Relaxed structures from a DFT study of Au at the Σ9 (221)[1-10] symmetric tilt grain boundary in bcc Mo

They can include metastable forms and reference structures, such as a clean host or a free molecule. Learned potentials proposed many of the starting structures, and made any amorphous part.

A slab (1 Au and 143 Mo atoms), relaxed in r2SCAN with the first 21 atoms held:
144
Lattice="6.6838 6.6838 0 -6.6838 6.6838 0 0 0 37.46" pbc="T T F"
Mo -2.228 5.254 17.166
Mo 2.228 5.254 17.166
Mo 0 11.938 17.166
Mo -4.456 6.879 17.912
Mo 0 6.879 17.912
Mo 4.456 6.879 17.912
Mo 0 1.674 18.195
Mo -2.228 8.359 18.195
Mo 2.228 8.358 18.195
Mo 0 4.345 19.529
Mo -2.228 5.859 19.489
Mo 2.228 5.86 19.489
Mo -2.228 11.029 19.529
Mo 2.228 11.029 19.529
Mo 0 12.543 19.489
Mo -2.228 2.831 19.951
Mo 2.228 2.831 19.951
Mo 0 9.515 19.951
Mo 0 1.417 20.765
Mo -2.228 8.102 20.765
Mo 2.228 8.101 20.765
Mo 0 0.927 6.494
Mo -2.228 7.611 6.494
Mo 2.228 7.611 6.494
Mo -2.228 2.348 6.951
Mo 2.228 2.348 6.951
Mo 0 9.031 6.951
Mo 0 3.863 7.423
Mo -2.228 10.546 7.423
Mo 2.228 10.546 7.423
Mo -2.228 5.329 7.858
Mo 2.228 5.329 7.858
Mo 0 12.013 7.858
Mo -4.456 6.79 8.299
Mo 0 6.79 8.299
Mo 4.456 6.79 8.299
Mo 0 1.586 8.868
Mo -2.228 8.27 8.868
Mo 2.228 8.27 8.868
Mo -2.228 3.064 9.406
Mo 2.228 3.064 9.406
Mo 0 9.748 9.406
Mo -4.456 4.555 9.91
Mo 0 4.555 9.91
Mo 4.456 4.555 9.91
Mo -2.228 6.048 10.45
Mo 2.228 6.048 10.45
Mo 0 12.732 10.45
Mo -4.456 7.537 10.977
Mo 0 7.537 10.977
Mo 4.456 7.537 10.977
Mo 0 2.343 11.538
Mo -2.228 9.027 11.538
Mo 2.228 9.027 11.538
Mo -2.228 3.832 12.051
Mo 2.228 3.832 12.051
Mo 0 10.515 12.05
Mo -4.456 5.325 12.559
Mo 0 5.325 12.56
Mo 4.456 5.325 12.559
Mo 0 0.122 13.098
Mo -2.228 6.806 13.098
Mo 2.228 6.806 13.098
Mo -4.456 8.283 13.627
Mo 0 8.283 13.627
Mo 4.456 8.283 13.627
Mo 0 3.093 14.129
Mo -2.228 9.777 14.129
Mo 2.228 9.777 14.129
Mo -2.228 4.567 14.645
Mo 2.228 4.567 14.645
Mo 0 11.251 14.645
Mo -4.456 6.058 15.197
Mo 0 6.058 15.197
Mo 4.456 6.058 15.197
Mo 0 0.858 15.713
Mo -2.228 7.541 15.711
Mo 2.228 7.541 15.711
Mo -2.228 2.338 16.264
Mo 2.228 2.338 16.264
Mo 0 9.022 16.264
Mo 0 3.827 16.749
Mo -2.228 10.511 16.748
Mo 2.228 10.511 16.748
Mo -4.454 6.59 21.262
Mo 0 6.592 21.266
Mo 4.454 6.59 21.262
Mo -2.23 5.026 21.814
Mo 2.231 5.026 21.814
Mo 0 11.711 21.815
Mo 0 3.578 22.231
Mo -2.224 10.26 22.229
Mo 2.225 10.26 22.229
Mo -4.456 8.78 22.794
Mo 0 8.779 22.793
Mo 4.457 8.78 22.794
Mo 0 0.633 23.335
Mo -2.227 7.313 23.347
Mo 2.227 7.313 23.347
Mo 0 5.808 23.843
Mo -4.46 5.815 23.853
Mo 4.461 5.815 23.853
Mo -2.231 4.326 24.36
Mo 2.232 4.326 24.36
Mo 0 11.01 24.368
Mo 0 2.837 24.903
Mo -2.226 9.534 24.893
Mo 2.227 9.534 24.893
Mo -4.457 8.038 25.411
Mo 0.001 8.045 25.418
Mo 4.458 8.038 25.411
Mo -2.224 6.551 25.928
Mo 2.225 6.551 25.928
Mo 0.001 13.232 25.954
Mo 0 5.048 26.475
Mo -4.454 5.057 26.49
Mo 4.455 5.057 26.49
Mo -2.238 3.568 27.018
Mo 2.239 3.568 27.018
Mo 0 10.25 27.027
Mo -2.236 8.767 27.541
Mo 2.237 8.767 27.541
Mo 0 2.082 27.553
Mo -4.437 7.27 28.068
Mo 0.001 7.274 28.055
Mo 4.438 7.27 28.068
Mo -2.216 5.787 28.577
Mo 2.218 5.787 28.577
Mo 0.001 12.491 28.559
Mo 0.001 4.29 29.146
Mo -2.189 11.011 29.172
Mo 2.19 11.011 29.172
Mo -2.221 2.849 29.596
Mo 2.223 2.849 29.596
Mo 0.001 9.504 29.588
Mo 0 1.358 30.04
Mo -2.234 8.089 30.047
Mo 2.235 8.089 30.047
Mo 0.001 6.541 30.498
Mo -4.322 6.6 30.517
Mo 4.323 6.6 30.517
Mo -2.213 5.127 30.956
Mo 2.214 5.127 30.956
Au 0.001 11.948 31.195

A slab (1 Au and 143 Mo atoms), relaxed in r2SCAN with the first 21 atoms held:
144
Lattice="6.6838 6.6838 0 -6.6838 6.6838 0 0 0 37.46" pbc="T T F"
Mo -2.228 5.254 17.166
Mo 2.228 5.254 17.166
Mo 0 11.938 17.166
Mo -4.456 6.879 17.912
Mo 0 6.879 17.912
Mo 4.456 6.879 17.912
Mo 0 1.674 18.195
Mo -2.228 8.359 18.195
Mo 2.228 8.358 18.195
Mo 0 4.345 19.529
Mo -2.228 5.859 19.489
Mo 2.228 5.86 19.489
Mo -2.228 11.029 19.529
Mo 2.228 11.029 19.529
Mo 0 12.543 19.489
Mo -2.228 2.831 19.951
Mo 2.228 2.831 19.951
Mo 0 9.515 19.951
Mo 0 1.417 20.765
Mo -2.228 8.102 20.765
Mo 2.228 8.101 20.765
Mo 0 0.929 6.495
Mo -2.228 7.613 6.495
Mo 2.228 7.613 6.495
Mo -2.228 2.35 6.953
Mo 2.228 2.35 6.953
Mo 0 9.034 6.953
Mo 0 3.865 7.425
Mo -2.228 10.549 7.425
Mo 2.228 10.549 7.425
Mo -2.228 5.331 7.86
Mo 2.228 5.331 7.86
Mo 0 12.015 7.86
Mo -4.456 6.792 8.3
Mo 0 6.792 8.3
Mo 4.456 6.792 8.3
Mo 0 1.588 8.87
Mo -2.228 8.272 8.87
Mo 2.228 8.272 8.87
Mo -2.228 3.066 9.408
Mo 2.228 3.066 9.407
Mo 0 9.75 9.408
Mo -4.456 4.557 9.912
Mo 0 4.557 9.912
Mo 4.456 4.557 9.912
Mo -2.228 6.05 10.451
Mo 2.228 6.05 10.451
Mo 0 12.733 10.451
Mo -4.456 7.539 10.979
Mo 0 7.539 10.979
Mo 4.456 7.539 10.979
Mo 0 2.344 11.539
Mo -2.228 9.028 11.539
Mo 2.228 9.028 11.539
Mo -2.228 3.833 12.052
Mo 2.228 3.833 12.052
Mo 0 10.517 12.052
Mo -4.456 5.326 12.561
Mo 0 5.326 12.561
Mo 4.456 5.326 12.561
Mo 0 0.123 13.1
Mo -2.228 6.807 13.1
Mo 2.228 6.807 13.099
Mo -4.456 8.284 13.628
Mo 0 8.284 13.628
Mo 4.456 8.284 13.628
Mo 0 3.094 14.13
Mo -2.228 9.778 14.13
Mo 2.228 9.778 14.13
Mo -2.228 4.568 14.646
Mo 2.228 4.568 14.646
Mo 0 11.252 14.646
Mo -4.456 6.059 15.197
Mo 0 6.059 15.197
Mo 4.456 6.059 15.197
Mo 0 0.858 15.712
Mo -2.228 7.542 15.712
Mo 2.228 7.541 15.712
Mo -2.228 2.338 16.265
Mo 2.228 2.338 16.267
Mo 0 9.022 16.265
Mo -2.228 10.512 16.75
Mo 0 3.828 16.75
Mo 2.228 10.511 16.751
Mo -4.456 6.59 21.269
Mo -0.001 6.591 21.271
Mo 4.457 6.591 21.271
Mo -2.231 5.025 21.812
Mo 2.228 5.026 21.809
Mo 0.003 11.709 21.812
Mo -0.002 3.573 22.232
Mo -2.226 10.257 22.232
Mo 2.228 10.258 22.232
Mo -4.456 8.781 22.784
Mo 0 8.778 22.794
Mo 4.456 8.778 22.794
Mo 2.228 7.312 23.349
Mo 0.003 0.629 23.354
Mo -2.231 7.313 23.354
Mo 0 5.807 23.842
Mo 4.456 5.808 23.842
Mo -4.456 5.811 23.854
Mo -2.231 4.323 24.361
Mo 2.228 4.318 24.363
Mo 0.003 11.007 24.361
Mo 0 2.843 24.9
Mo -2.228 9.527 24.9
Mo 2.228 9.535 24.906
Mo -4.456 8.033 25.426
Mo 0.005 8.039 25.413
Mo 4.451 8.039 25.413
Mo -2.218 6.544 25.924
Mo 2.228 6.537 25.923
Mo -0.01 13.228 25.924
Mo -4.456 5.066 26.495
Mo -0.006 5.054 26.486
Mo 4.462 5.054 26.486
Mo -2.237 3.567 27.024
Mo 2.228 3.564 27.02
Mo 0.009 10.251 27.024
Mo -0.012 2.073 27.547
Mo -2.216 8.757 27.547
Mo 2.228 8.765 27.545
Mo -4.456 7.282 28.008
Mo 0.021 7.261 28.051
Mo 4.434 7.261 28.051
Mo -2.246 5.809 28.595
Mo 2.228 5.77 28.582
Mo 0.018 12.493 28.595
Mo -0.001 4.292 29.158
Mo -2.227 10.976 29.158
Mo 2.228 11.004 29.243
Mo 2.228 2.802 29.598
Mo -2.236 2.861 29.616
Mo 0.008 9.545 29.616
Mo -0.08 1.381 30.011
Mo -2.148 8.065 30.011
Mo 2.228 8.084 30.045
Mo 0.023 6.53 30.51
Mo 4.433 6.531 30.51
Au -4.456 6.753 30.806
Mo -2.16 5.124 30.942
Mo 2.228 5.109 30.95
Mo -0.068 11.808 30.941

A slab (1 Au and 144 Mo atoms), relaxed in r2SCAN with the first 21 atoms held:
145
Lattice="6.6838 6.6838 0 -6.6838 6.6838 0 0 0 37.46" pbc="T T F"
Mo -2.228 5.254 17.166
Mo 2.228 5.254 17.166
Mo 0 11.938 17.166
Mo -4.456 6.879 17.912
Mo 0 6.879 17.912
Mo 4.456 6.879 17.912
Mo 0 1.674 18.195
Mo -2.228 8.359 18.195
Mo 2.228 8.358 18.195
Mo 0 4.345 19.529
Mo -2.228 5.859 19.489
Mo 2.228 5.86 19.489
Mo -2.228 11.029 19.529
Mo 2.228 11.029 19.529
Mo 0 12.543 19.489
Mo -2.228 2.831 19.951
Mo 2.228 2.831 19.951
Mo 0 9.515 19.951
Mo 0 1.417 20.765
Mo -2.228 8.102 20.765
Mo 2.228 8.101 20.765
Mo 0 0.928 6.494
Mo -2.228 7.612 6.494
Mo 2.228 7.612 6.494
Mo -2.228 2.35 6.952
Mo 2.228 2.35 6.952
Mo 0 9.033 6.952
Mo 0 3.864 7.424
Mo -2.228 10.548 7.424
Mo 2.228 10.548 7.424
Mo -2.228 5.33 7.859
Mo 2.228 5.33 7.859
Mo 0 12.014 7.859
Mo -4.456 6.792 8.299
Mo 0 6.792 8.299
Mo 4.456 6.792 8.299
Mo 0 1.588 8.868
Mo -2.228 8.272 8.868
Mo 2.228 8.272 8.868
Mo -2.228 3.066 9.406
Mo 2.228 3.066 9.406
Mo 0 9.749 9.406
Mo -4.456 4.556 9.911
Mo 0 4.556 9.911
Mo 4.456 4.556 9.911
Mo -2.228 6.049 10.45
Mo 2.228 6.049 10.45
Mo 0 12.733 10.45
Mo -4.456 7.539 10.977
Mo 0 7.539 10.977
Mo 4.456 7.539 10.977
Mo 0 2.344 11.538
Mo -2.228 9.028 11.538
Mo 2.228 9.028 11.538
Mo -2.228 3.833 12.051
Mo 2.228 3.833 12.051
Mo 0 10.517 12.051
Mo -4.456 5.326 12.56
Mo 0 5.326 12.56
Mo 4.456 5.326 12.56
Mo 0 0.123 13.098
Mo -2.228 6.807 13.098
Mo 2.228 6.807 13.098
Mo -4.456 8.284 13.627
Mo 0 8.284 13.627
Mo 4.456 8.284 13.627
Mo 0 3.094 14.129
Mo -2.228 9.778 14.129
Mo 2.228 9.778 14.129
Mo -2.228 4.568 14.645
Mo 2.228 4.568 14.645
Mo 0 11.252 14.645
Mo -4.456 6.059 15.197
Mo 0 6.059 15.197
Mo 4.456 6.059 15.197
Mo 0 0.858 15.712
Mo -2.228 7.542 15.712
Mo 2.228 7.542 15.712
Mo -2.228 2.338 16.265
Mo 2.228 2.339 16.265
Mo 0 9.022 16.265
Mo 0 3.827 16.749
Mo -2.228 10.512 16.749
Mo 2.228 10.511 16.749
Mo -4.456 6.592 21.27
Mo -0.001 6.591 21.269
Mo 4.457 6.591 21.27
Mo -2.228 5.026 21.813
Mo 2.228 5.026 21.812
Mo 0.001 11.709 21.813
Mo 0 3.574 22.231
Mo -2.228 10.258 22.23
Mo 2.228 10.258 22.23
Mo -4.455 8.778 22.795
Mo 0.001 8.778 22.795
Mo 4.456 8.778 22.793
Mo 2.228 7.314 23.346
Mo 0.001 0.629 23.35
Mo -2.229 7.313 23.35
Mo -4.455 5.809 23.848
Mo -0.001 5.811 23.847
Mo 4.457 5.811 23.847
Mo -2.23 4.326 24.364
Mo 2.228 4.326 24.366
Mo 0.001 11.009 24.363
Mo -0.004 2.847 24.897
Mo -2.225 9.531 24.9
Mo 2.229 9.53 24.899
Mo -4.456 8.042 25.416
Mo -0.001 8.04 25.414
Mo 4.455 8.04 25.413
Mo -2.23 6.552 25.934
Mo 2.227 6.553 25.936
Mo 0.003 13.234 25.934
Mo -4.455 5.061 26.49
Mo -0.006 5.064 26.486
Mo 4.462 5.064 26.485
Mo -2.229 3.569 27.02
Mo 2.223 3.578 26.989
Mo 0.007 10.25 27.014
Mo -0.009 2.079 27.545
Mo -2.224 8.766 27.547
Mo 2.228 8.763 27.555
Mo -4.454 7.273 28.07
Mo -0.005 7.269 28.067
Mo 4.46 7.271 28.063
Mo -2.234 5.8 28.607
Mo 2.227 5.796 28.589
Mo 0.004 12.477 28.599
Mo -2.219 11.006 29.128
Mo -0.002 4.321 29.153
Mo 2.231 10.989 29.173
Mo -2.227 2.853 29.615
Mo 2.2 2.875 29.562
Mo -0.003 9.533 29.607
Mo -0.014 1.385 30.064
Mo 2.225 8.046 30.05
Mo -2.198 8.081 30.095
Mo 0.006 6.544 30.522
Mo 4.442 6.537 30.512
Mo -4.475 6.552 30.543
Mo -2.234 5.139 30.976
Mo 2.267 5.051 30.991
Mo 0.01 11.806 30.976
Au -3.995 8.947 32.088
